Q: What does PBEsol+D3 give for V_Na^0 (site 2 of 2) in TlAgNa2F6 in No. 146 (30-atom cell)?
A: The net μ_spin per cell is 0.996 μ_B and the maximum site-projected spin moment is 0.423 μ_B.

Task: estimate the r²SCAN+rVV10 result for Sn_In in InAg2NaCl6 in No. 146 (1 in 4).
Answer: net μ_spin per cell 1 μ_B and maximum site-projected spin moment 0.289 μ_B